Simulation summary

When a Zn atom (neighbours O at 1.89, 1.90 and 1.91 Å; nearest metal Zn at 2.85 Å; 3.72 Å from the defect) at an O vacancy (charge +2; the missing O was bonded to 1 In and 3 Zn; nearest metals Zn at 1.7 Å, Zn at 1.9 Å, Zn at 2.5 Å, In at 2.7 Å and Zn at 3.3 Å) in a-In-Zn-O (cation ratio In:Zn = 1:5) is calculated with r2SCAN (remark: such values missed their lab check; a learned potential made the glass; includes a lasting rearrangement of the glass), the ⁶⁷Zn quadrupole coupling C_Q (eQV_zz/h) is 51.6 MHz and the quadrupole asymmetry parameter η is 0.11. We ran HSE06 on r2SCAN geometries on a Zn atom (bonded to 4 O; 3.42 Å from the defect) at an O vacancy (charge 0; the missing O was bonded to 3 Ga; nearest metals Ga at 1.4 Å, Ga at 1.6 Å, Ga at 2.0 Å, Zn at 3.4 Å and Ga at 3.5 Å) in amorphous Ga-Zn oxide (Ga:Zn = 2:1) (remark: such values missed their lab check; a learned potential made the glass; the sign means little, as η is near 1) and found that its ⁶⁷Zn quadrupole coupling C_Q (eQV_zz/h) is -20.4 MHz. We ran HSE06 on r2SCAN geometries on a Zn atom (bonded to 4 O; 3.68 Å from the defect) at an O vacancy (charge +2; the missing O was bonded to 1 In, 1 Ga and 1 Zn; nearest metals In at 2.2 Å, Ga at 2.5 Å, Zn at 2.7 Å, Zn at 2.7 Å and In at 3.5 Å) in In-Ga-Zn oxide (amorphous, 3:2:1 metal atomic ratio) (remark: such values missed their lab check; a learned potential made the glass; the sign means little, as η is near 1) and found that its ⁶⁷Zn quadrupole coupling C_Q (eQV_zz/h) is -20.8 MHz. When a Zn atom (bonded to 5 O at 1.99 to 2.25 Å) in In-Ga-Zn oxide (amorphous, 1:1:4 metal atomic ratio) (defect-free, melt-quenched sample 6) is calculated with HSE06 on r2SCAN geometries (remark: such values missed their lab check; a learned potential made the glass), the ⁶⁷Zn quadrupole coupling C_Q (eQV_zz/h) is -11.6 MHz. We ran LAK on r2SCAN geometries on a Zn atom (neighbours O at 1.88, 1.92, 2.03 and 2.06 Å; nearest metal Zn at 2.82 Å; 2.57 Å from the defect) at interstitial H (charge +1; as a hydroxyl; nearest metals Zn at 2.3 Å, Zn at 2.4 Å, In at 2.5 Å, Zn at 2.5 Å and Zn at 2.6 Å) in a-In-Zn-O (cation ratio In:Zn = 1:2) (remark: such values missed their lab check; a learned potential made the glass) and found that its ⁶⁷Zn quadrupole coupling C_Q (eQV_zz/h) is -28.2 MHz and its quadrupole asymmetry parameter η is 0.28. We ran LAK on r2SCAN geometries on a Zn atom (bonded to 4 O; 3.27 Å from the defect) at an O vacancy with one H 3.7 Å away (charge -1; as H on metal; the missing O was bonded to 1 Ga and 3 Zn; the metals nearest to the vacant site are Ga at 1.3 Å, Ga at 1.7 Å, Zn at 2.3 Å, Zn at 3.3 Å and Zn at 3.4 Å) in In-Ga-Zn oxide (amorphous, 1:3:6 metal atomic ratio) (remark: such values missed their lab check; a learned potential made the glass; metals trap two of the electrons, and in HSE06 such forms are almost never as stable as charge +1) and found that its ⁶⁷Zn quadrupole coupling C_Q (eQV_zz/h) is -16.1 MHz. We ran HSE06 on r2SCAN geometries on a Zn atom (bonded to 4 O; 3.97 Å from the defect) at an O vacancy with one H 3.9 Å away (charge -1; as H on metal; the missing O was bonded to 4 Zn; the metals nearest to the vacant site are Zn at 1.6 Å, Zn at 1.8 Å, Zn at 1.9 Å, Zn at 2.1 Å and Zn at 2.9 Å) in amorphous Ga-Zn oxide (Ga:Zn = 1:2) (remark: such values missed their lab check; a learned potential made the glass; it may ionize in a larger cell; metals trap two of the electrons, and in HSE06 such forms are almost never as stable as charge +1) and found that its ⁶⁷Zn quadrupole coupling C_Q (eQV_zz/h) is 22.9 MHz. We ran HSE06 on r2SCAN geometries on a Zn atom (with a share of the trapped electrons; neighbours O at 1.98 and 1.98 Å; H at 1.94 Å; nearest metal Ga at 2.49 Å; 1.23 Å from the defect) at an O vacancy holding one H (charge -1; as H on metal; the missing O was bonded to 1 Ga and 2 Zn; nearest metals Zn at 1.2 Å, Zn at 1.8 Å, Ga at 1.9 Å, Zn at 3.3 Å and Ga at 3.8 Å) in low-density amorphous InGaZnO4 (5.53 g/cm³) (remark: such values missed their lab check; a learned potential made the glass; it may ionize in a larger cell; metals trap two of the electrons, and in HSE06 such forms are almost never as stable as charge +1) and found that its ⁶⁷Zn quadrupole coupling C_Q (eQV_zz/h) is 19.4 MHz and its quadrupole asymmetry parameter η is 0.03. When a Zn atom (bonded to 4 O; 3.74 Å from the defect) at an O vacancy holding two H (charge 0; as two H on metals; the missing O was bonded to 3 In and 1 Zn; nearest metals In at 1.7 Å, Zn at 2.3 Å, In at 2.4 Å, In at 2.7 Å and In at 3.6 Å) in amorphous In-Zn oxide (In:Zn = 1:3) is calculated with LAK on r2SCAN geometries (remark: such values missed their lab check; a learned potential made the glass; the sign means little, as η is near 1), the ⁶⁷Zn quadrupole coupling C_Q (eQV_zz/h) is -23.0 MHz. We ran HSE06 on r2SCAN geometries on a Zn atom (bonded to 4 O at 1.93 to 2.03 Å) in a-Ga-Zn-O (cation ratio Ga:Zn = 1:1) (defect-free, melt-quenched sample 8) (remark: such values missed their lab check; a learned potential made the glass) and found that its ⁶⁷Zn quadrupole coupling C_Q (eQV_zz/h) is 22.3 MHz. When a Zn atom (neighbours O at 1.96, 1.97 and 2.15 Å; H at 1.65 Å; nearest metal Zn at 2.80 Å; 1.65 Å from the defect) at an O vacancy holding one H (charge -1; as H on metal; the missing O was bonded to 4 Zn; nearest metals Zn at 1.6 Å, Zn at 1.8 Å, Zn at 2.1 Å, Zn at 2.3 Å and Zn at 3.1 Å) in amorphous Ga-Zn oxide (Ga:Zn = 1:5) is calculated with r2SCAN (remark: such values missed their lab check; a learned potential made the glass; it may ionize in a larger cell; metals trap two of the electrons, and in HSE06 such forms are almost never as stable as charge +1), the ⁶⁷Zn quadrupole coupling C_Q (eQV_zz/h) is 24.7 MHz and the quadrupole asymmetry parameter η is 0.75. When a Zn atom (bonded to 4 O; 3.55 Å from the defect) at an O vacancy holding two H (charge +2; as one H on metal and a hydroxyl; the missing O was bonded to 3 In and 1 Zn; nearest metals Zn at 1.9 Å, In at 2.1 Å, In at 2.2 Å, Ga at 3.7 Å and In at 3.8 Å) in amorphous In-Ga-Zn oxide (In:Ga:Zn = 2:1:2) is calculated with r2SCAN (remark: such values missed their lab check; a learned potential made the glass; the sign means little, as η is near 1), the ⁶⁷Zn quadrupole coupling C_Q (eQV_zz/h) is -18.8 MHz and the quadrupole asymmetry parameter η is 0.99. When a Zn atom (bonded to 4 O at 1.91 to 2.16 Å) in a-In-Zn-O (cation ratio In:Zn = 1:1) (defect-free, melt-quenched sample 7) is calculated with HSE06 on r2SCAN geometries (remark: such values missed their lab check; a learned potential made the glass), the ⁶⁷Zn quadrupole coupling C_Q (eQV_zz/h) is 25.3 MHz. When a Zn atom (bonded to 4 O; 3.24 Å from the defect) at an O vacancy holding one H (charge -1; as H on metal; the missing O was bonded to 1 In and 2 Ga; nearest metals Ga at 1.8 Å, Ga at 2.0 Å, In at 2.5 Å, Zn at 3.3 Å and Ga at 3.4 Å) in In-Ga-Zn oxide (amorphous, 1:4:1 metal atomic ratio) is calculated with HSE06 on r2SCAN geometries (remark: such values missed their lab check; a learned potential made the glass; it may ionize in a larger cell; metals trap two of the electrons, and in HSE06 such forms are almost never as stable as charge +1), the ⁶⁷Zn quadrupole coupling C_Q (eQV_zz/h) is -26.8 MHz. When a Zn atom (neighbours O at 1.99, 2.06 and 2.07 Å; H at 1.64 Å; nearest metal In at 2.90 Å; 1.64 Å from the defect) at an O vacancy with one H 2.7 Å away (charge -1; as H on metal; the missing O was bonded to 1 In, 1 Ga and 1 Zn; the metals nearest to the vacant site are Ga at 1.6 Å, Zn at 1.7 Å, In at 2.3 Å, Zn at 3.2 Å and Zn at 3.7 Å) in amorphous In-Ga-Zn oxide (In:Ga:Zn = 5:1:6) is calculated with r2SCAN (remark: such values missed their lab check; a learned potential made the glass; it may ionize in a larger cell; metals trap two of the electrons, and in HSE06 such forms are almost never as stable as charge +1), the ⁶⁷Zn quadrupole coupling C_Q (eQV_zz/h) is -16.3 MHz and the quadrupole asymmetry parameter η is 0.61. When a Zn atom (with a share of the trapped electrons; neighbours O at 2.00, 2.01 and 2.13 Å; nearest metal Ga at 2.45 Å; 1.63 Å from the defect) at an O vacancy (charge 0; the missing O was bonded to 2 In, 1 Ga and 1 Zn; nearest metals Zn at 1.6 Å, Ga at 1.7 Å, In at 2.4 Å, In at 2.6 Å and In at 3.5 Å) in amorphous In-Ga-Zn oxide (In:Ga:Zn = 2:3:1) is calculated with r2SCAN (remark: such values missed their lab check; a learned potential made the glass), the ⁶⁷Zn quadrupole coupling C_Q (eQV_zz/h) is 22.4 MHz and the quadrupole asymmetry parameter η is 0.66. We ran HSE06 on r2SCAN geometries on a Zn atom (bonded to 4 O; 2.33 Å from the defect) at interstitial H (charge -1; as a hydroxyl; nearest metals Zn at 2.3 Å, Zn at 2.4 Å, Ga at 2.6 Å, Zn at 2.8 Å and Ga at 3.1 Å) in In-Ga-Zn oxide (amorphous, 1:2:1 metal atomic ratio) (remark: such values missed their lab check; a learned potential made the glass; metals trap two of the electrons, and in HSE06 such forms are almost never as stable as charge +1) and found that its ⁶⁷Zn quadrupole coupling C_Q (eQV_zz/h) is 27.5 MHz. We ran HSE06 on r2SCAN geometries on a Zn atom (bonded to 4 O; 2.57 Å from the defect) at interstitial H (charge -1; as a hydroxyl; nearest metals Zn at 2.5 Å, Zn at 2.6 Å, In at 2.8 Å, Ga at 3.0 Å and In at 3.2 Å) in In-Ga-Zn oxide (amorphous, 2:1:3 metal atomic ratio) (remark: such values missed their lab check; a learned potential made the glass; it may ionize in a larger cell; metals trap two of the electrons, and in HSE06 such forms are almost never as stable as charge +1; includes a lasting rearrangement of the glass; the sign means little, as η is near 1) and found that its ⁶⁷Zn quadrupole coupling C_Q (eQV_zz/h) is -23.6 MHz. When a Zn atom (bonded to 4 O; 2.98 Å from the defect) at interstitial H (charge +1; as a hydroxyl; nearest metals Zn at 2.4 Å, Zn at 2.5 Å, In at 2.6 Å, Zn at 2.6 Å and Zn at 3.0 Å) in a-In-Zn-O (cation ratio In:Zn = 2:1) is calculated with r2SCAN (remark: such values missed their lab check; a learned potential made the glass; the sign means little, as η is near 1), the ⁶⁷Zn quadrupole coupling C_Q (eQV_zz/h) is 18.0 MHz and the quadrupole asymmetry parameter η is 1.